Calculated properties

With MACE-MPA-0 (machine-learned potential), we obtain for S substituting for As in In4P3As in Pmm2 (1 in 4) a substitution energy of -0.3 eV. Calculations on Se-site P (3-fold site) in Bi10 Se3 in R3̄m, #166 (1/12 substitution) with r2SCAN+D3(BJ) yield a substitution energy of 1.0 eV. With SevenNet-l3i5 (machine-learned potential), we obtain for Au at a substitutional site in In (indium) in I4/mmm, #139 (1/32 substitution) a substitution energy of -0.1 eV. With AM05, we obtain for Ga-site Hg in As2 Ca1 Ga2 in P6₃/mmc, #194 (1/28 substitution) (remark: doubtful: it includes the strain energy of another functional's geometry) a substitution energy of 0.0 eV.